Simulation summary

| formula | case | method | Δμ_⊥ per cell (initial surface → TS, outward positive) [e Å] | Hirshfeld partial charge on the reacting carbon in the transition state [e] | Δμ_z per cell (surface with adsorbed products − initial surface, z pointing out of the surface) [e Å] |
|---|---|---|---|---|---|
| slab of Si(110) whose top-layer atoms are each capped with one H | etch step (*Si)(*SiH)2SiH + CF2(g) → (*Si)(*SiH)SiH-CF2-*SiH (CF2 inserting into the Si-Si chain bond), simulation cell of 1.25 nm² | r2SCAN+rVV10 | 0.01 | 0.12 | -0.27 |